{"compound": "amorphous Ge40As10Te43S7", "method": "r2SCAN+rVV10", "remark": "a learned potential made the glass", "gravimetric density [g/cm³]": 5.168, "Young modulus [GPa]": 27.1, "mean coordination number": 2.92, "average bond distance [Å]": 2.593, "energy of formation ΔEf [eV/atom]": 0.0297}